Calculated properties

Calculations on a bilayer of α-In2Se3 (fourfold side down) on α-In2Se3 (fourfold side up) midway between AcBbA BcCaB and AcBbA CaAbC stacking (under a vertical pressure of 4 GPa, sites lettered from the bottom, anions in capitals) with DFT-LDA (remark: not checked against measurements; a layer's own planes slip at some shifts, so it may keep its form only by symmetry) yield an energy (enthalpy) relative to AcBbA BcCaB stacking of 69.28 meV per unit cell and a vertical separation between the closest atomic planes of neighboring layers of 2.621 Å.